Computed values

According to DFT-LDA, ordered W0.5Mo0.5Co3 (P-6m2, No. 187) (remark: doubtful: it includes the strain energy of another functional's geometry) has an energy of formation of -0.1 eV per atom.

At the PET-MAD-S 1.6 (machine-learned potential) level, Cu1 Mg1 Rb1 Te2 (I-4m2, No. 119) shows a lowest optical phonon at the zone centre (negative if imaginary) of 56.51 cm⁻¹.

According to r2SCAN meta-GGA, Cr2 Pt3 (I4/mmm, No. 139) (remark: doubtful: it relaxed to a cell whose proportions differ from the given one's by over 8%) has a net moment of 1.4 μB per atom.

According to r2SCAN meta-GGA, URhAl (P-62m) (+0.75% uniaxial strain along [0001]) has a density of states within about 0.2 eV of the Fermi level of 0.927 states/eV per atom, a spin polarisation near the Fermi level of 42.14 % and a largest spin moment on one atom of 2.164 μB. As measured, unstrained URhAl (ZrNiAl type, P-62m) has an ordered moment of 0.94 μB (for U, polarized neutron diffraction).